- orthorhombic ordered Sn0.5Ge0.5Sc2Te4 (C222): optB88-vdW ΔH_mix relative to GeSc2Te4 (I-4m2) and SnSc2Te4 (I-4m2) -1.678 meV/atom